Simulation summary

amorphous mixed oxide of indium, gallium and zinc in the atomic proportions 10:1:1, O atom (bonded to 3 In and 1 Zn at 2.03 to 2.28 Å), undefected host, quenched structure no. 6 | r²SCAN (remark: such values missed their lab check; a learned potential made the glass) | ¹⁷O quadrupole coupling C_Q (eQV_zz/h) -2.78 MHz | electric field gradient asymmetry parameter 0.55